crystal, symmetry, case, method, result
Y3C, #166, "(11-20) slab, 7.1 Å film", r2SCAN meta-GGA, mean nearest-neighbour (NN) spacing 2.556 Å; film thickness measured between the outermost atomic centers 5.483 Å; shortest interatomic distance 2.263 Å
IrPt, #141, "(001) slab, 11.6 Å film", r2SCAN meta-GGA, mean nearest-neighbour (NN) spacing 2.693 Å; film thickness measured between the outermost atomic centers 9.742 Å; shortest interatomic distance 2.638 Å
ThSe, #221, "(110) slab, 15.3 Å film", r2SCAN meta-GGA, mean nearest-neighbour (NN) spacing 3.126 Å; film thickness measured between the outermost atomic centers 12.93 Å; shortest interatomic distance 3.078 Å
ThOPo, P4/nmm, "sheet, 1 layer", r2SCAN+D3(BJ), mean nearest-neighbour (NN) spacing 2.727 Å; thickness between the outermost atoms 6.121 Å; lattice constant a 4.056 Å
MoRh, #123, "(110) slab, 11.5 Å film", r2SCAN meta-GGA, mean nearest-neighbour (NN) spacing 2.642 Å; film thickness measured between the outermost atomic centers 9.493 Å; shortest interatomic distance 2.587 Å
CdHg4SSe4, Imm2, "(010) surface, 4.3 Å film", r2SCAN meta-GGA, mean nearest-neighbour (NN) spacing 2.557 Å; film thickness measured between the outermost atomic centers 2.797 Å; shortest interatomic distance 2.473 Å
VW8, #139, "(110) slab, 19.9 Å film", r2SCAN meta-GGA, mean nearest-neighbour (NN) spacing 2.689 Å; film thickness measured between the outermost atomic centers 17.65 Å; shortest interatomic distance 2.642 Å
FeCo5Ga6, #71, "(001) slab, 6.0 Å film", r2SCAN meta-GGA, mean nearest-neighbour (NN) spacing 2.437 Å; film thickness measured between the outermost atomic centers 4.502 Å; shortest interatomic distance 2.401 Å